DFT results

formula; symmetry; case; theory; remark; result
NiCu3Al; I4mm; -; SevenNet-l3i5 (machine-learned potential); doubtful: the cell is unstable against strain in DFT; "elastic constant C11 112.5 GPa; elastic constant C12 139.9 GPa; elastic constant C13 127.2 GPa; elastic constant C33 186.9 GPa; elastic constant C44 66.31 GPa"
TiC; P-6m2; -; PBEsol; doubtful: the cell is unstable against strain in DFT; "elastic constant C11 370.0 GPa; elastic constant C12 103.4 GPa; elastic constant C13 173.3 GPa; elastic constant C33 459.4 GPa; elastic constant C44 -75.24 GPa"
NbCuCo; P6₃/mmc; -; r2SCAN; doubtful: the cell is unstable against strain in DFT; "elastic constant C11 209.5 GPa; elastic constant C12 261.7 GPa; elastic constant C13 154.4 GPa; elastic constant C33 300.6 GPa; elastic constant C44 42.38 GPa"
SrMgZn2In2; P-3m1; -; PET-OMat-S (machine-learned potential); -; "elastic constant C11 63.51 GPa; elastic constant C12 38.53 GPa; elastic constant C13 17.71 GPa; elastic constant C33 45.89 GPa; elastic constant C44 -13.20 GPa"
Nb₃Au₄; I4/mmm; -; MACE-MPA-0 (machine-learned potential); -; "elastic constant C11 178.4 GPa; elastic constant C12 189.4 GPa; elastic constant C13 146.8 GPa; elastic constant C33 263.0 GPa; elastic constant C44 55.45 GPa"
CsLiAg₄Bi₂; P3m1; -; MACE-MPA-0 (machine-learned potential); -; "elastic constant C11 35.67 GPa; elastic constant C12 33.11 GPa; elastic constant C13 10.39 GPa; elastic constant C33 41.40 GPa; elastic constant C44 3.31 GPa"
Fe₃GaIn₂; P4/mmm; -; MACE-MPA-0 (machine-learned potential); -; "elastic constant C11 95.58 GPa; elastic constant C12 102.7 GPa; elastic constant C13 89.10 GPa; elastic constant C33 134.2 GPa; elastic constant C44 64.23 GPa"
MnFe₄Co₂Pt; I4/mmm; -; PBEsol; -; "elastic constant C11 266.2 GPa; elastic constant C12 188.2 GPa; elastic constant C13 177.6 GPa; elastic constant C33 285.1 GPa; elastic constant C44 139.9 GPa; Poisson's ratio (Voigt–Reuss–Hill average) 0.317"
CuPtAgAl; F-43m; -; PET-OMat-S (machine-learned potential); doubtful: the cell is unstable against strain in DFT; "elastic constant C11 115.1 GPa; elastic constant C12 158.0 GPa; elastic constant C44 44.87 GPa"
Sr₂NiO₃I; P4/nmm; -; PET-OMat-S (machine-learned potential); -; "elastic constant C11 62.74 GPa; elastic constant C12 29.33 GPa; elastic constant C13 -6.83 GPa; elastic constant C33 -9.02 GPa; elastic constant C44 -1.49 GPa"
PdIn2SnO6; R3; -; SevenNet-l3i5 (machine-learned potential); -; "elastic constant C11 203.0 GPa; elastic constant C12 148.5 GPa; elastic constant C13 106.1 GPa; elastic constant C33 171.6 GPa; elastic constant C44 7.70 GPa"
ZrIr₃Ga₂; P4/mmm; P = 5 GPa; r2SCAN; doubtful; "elastic constant C11 402.4 GPa; elastic constant C12 158.7 GPa"
Cu3P; Pm-3m; -; PBEsol; doubtful: the cell is unstable against strain in DFT; "elastic constant C11 195.5 GPa; elastic constant C12 10.92 GPa; elastic constant C44 -5.47 GPa"
Mn₂CoCd; F-43m; -; SevenNet-0 (machine-learned potential); not the ground state; "elastic constant C11 87.90 GPa; elastic constant C12 98.06 GPa; elastic constant C44 21.31 GPa"
CaPtN; P4₂/mmc; lattice parameters set to BaPtN values; SevenNet-l3i5 (machine-learned potential); -; "elastic constant C11 -49.96 GPa; elastic constant C12 307.3 GPa; elastic constant C13 9.80 GPa; elastic constant C33 44.05 GPa; elastic constant C44 7.82 GPa"
FrRb2TaTe4; I-42m; -; PET-MAD-S 1.6 (machine-learned potential); -; "elastic constant C11 25.28 GPa; elastic constant C12 4.83 GPa; elastic constant C13 3.82 GPa; elastic constant C33 23.69 GPa; elastic constant C44 -1.25 GPa"